Computed values

reaction Rh(C2H4)(Cp)* → Rh(C2H4)* + (Cp)* on Rh(100) | harmonic transition-state theory on r2SCAN+rVV10//rev-vdW-DF2 (remark: the same calculation in rev-vdW-DF2 missed its lab check on barriers; the barrier may be far too high, as the path may not begin at the reactant's lowest pose) | log10 of the backward rate constant in site⁻¹ s⁻¹ at 300 °C and unit coverages: 3.7
dissociation of adsorbed SiH₃F into adsorbed SiH₃ and F on Ni/Si-terminated NiSi(010) (b < a < c setting) | harmonic transition-state theory on optB88-vdW//rev-vdW-DF2 (remark: the same calculation in rev-vdW-DF2 missed its lab check on barriers; a pose with a barely broken bond is lower) | log10 of the backward rate constant in site⁻¹ s⁻¹ at 300 °C and unit coverages: 2.6
the reaction MoO(acac)2(OH)* + H* → MoO(acac)2* + H2O* on Mo(111), acac: acetylacetonate | harmonic transition-state theory on optB88-vdW//rev-vdW-DF2 (remark: the same calculation in rev-vdW-DF2 missed its lab check on barriers; the barrier may be far too high, as the path may not begin at the reactant's lowest pose; only an estimate, as no saddle converged) | log10 of the backward rate constant in site⁻¹ s⁻¹ at 300 °C and unit coverages: -1.3
reaction Cu(hfac)* → Cu* + hfac* on Al/Cu-terminated θ-CuAl2(101), hfac: hexafluoroacetylacetonate | harmonic transition-state theory on rev-vdW-DF2 (remark: this method missed its lab check on barriers; the surface itself rearranges; the saddle has no imaginary mode on a rigid slab; the barrier may be far too high, as the path may not begin at the reactant's lowest pose) | log10 of the backward rate constant in site⁻¹ s⁻¹ at 300 °C and unit coverages: 8.2
reaction CH3OH* → CH3* + OH* on Ru(0001) precovered with 5.9 CH3 per nm², cell cross-section 1.02 nm^2 | harmonic transition-state theory on RPBE//rev-vdW-DF2 | log10 of the backward rate constant in site⁻¹ s⁻¹ at 300 °C and unit coverages: -3.3 | base-10 logarithm of the reaction probability per incident gas molecule at 300 °C, if not blocked by the layer: -16.8
reaction Ir(C2H4)2(Cp)* + O* → Ir(cyclo[CCHCHCHCH])(C2H4)2* + OH* on Ir(111) | harmonic transition-state theory on r2SCAN+rVV10//rev-vdW-DF2 (remark: the same calculation in rev-vdW-DF2 missed its lab check on barriers; an adsorbate's ring lies on the surface, and has nearly left its metal; a lower path, on which other bonds change too, may exist) | log10 of the backward rate constant in site⁻¹ s⁻¹ at 300 °C and unit coverages: -15.9